clean GaN(10-10) surface, surface N atom (bonded to 3 Ga, and to B of the adsorbate; level with the adsorbate-free surface's top heavy atom) beside reacted B2H6 (rearranged), θ = 1.01 nm⁻² by r2SCAN on r2SCAN+rVV10 geometries (remark: other products may be lower) → initial-state Bader charge of N (no core hole) -1.79 e, q_Bader(N) with the core hole (hole charge included) -1.46 e
cubic aluminium nitride (#216) by r2SCAN → Bader charge of N on the site beside 4 Al -2.40 e, Bader charge of Al on the site beside 4 N 2.40 e
bare β-Si3N4 (0001) surface, surface N atom (bonded to 2 Si, and to Ga of the adsorbate; 0.2 Å below the adsorbate-free surface's top heavy atom) beside intact adsorbed GaEt3, θ = 0.67 nm⁻² by r2SCAN on r2SCAN+rVV10 geometries (remark: the surface is metastable, as it has a lower form; partly dissociated, with a bond stretched by over 18%; at best metastable, as a reacted form is lower) → initial-state Bader charge of N (no core hole) -2.10 e, q_Bader(N) with the core hole (hole charge included) -1.61 e
h-boron nitride (#194), C_B, at the measured lattice, charge -1, atom: N with 2 B at 1.43 Å and 1 C at 1.49 Å, 1.5 Å from the defect by r2SCAN → ground-state partial charge on nitrogen from Bader analysis -1.91 e, defect-induced change in the Bader charge on nitrogen 0.31 e
hydroxyl-covered monoclinic HfO2(-111) with OH densities of 2.3 nm⁻² (terminal) and 2.3 nm⁻² (bridging), N atom (in C6H18N3Sn; bonded to 2 C and Sn) of the adsorbed product of the step O-H* + Sn(NMe2)4 → O-Sn(NMe2)3* + HNMe2, θ = 0.76 nm⁻² by r2SCAN on r2SCAN+rVV10 geometries (remark: the product may have lower forms) → initial-state Bader charge of N (no core hole) -1.28 e, q_Bader(N) with the core hole (hole charge included) -1.19 e, number of electrons gained by the adsorbate on core-hole formation from Bader analysis, which overestimates the charge transfer 0.19
hydroxylated monoclinic ZrO2(-111), with 4.5 bridging OH per nm², N atom (in C4H12N2Zr; bonded to 2 C and Zr, and to Zr of the surface) of the adsorbed product of the step O-H* + O-Zr(NMe2)3* → (O)2Zr(NMe2)2* + HNMe2 (earlier: Zr(NMe2)4 binds at O-H and loses NMe2 as HNMe2), coverage 0.75 per nm² by r2SCAN on r2SCAN+rVV10 geometries (remark: the product may have lower forms) → initial-state Bader charge of N (no core hole) -1.30 e, q_Bader(N) with the core hole (hole charge included) -1.21 e, number of electrons gained by the adsorbate on core-hole formation from Bader analysis, which overestimates the charge transfer 0.26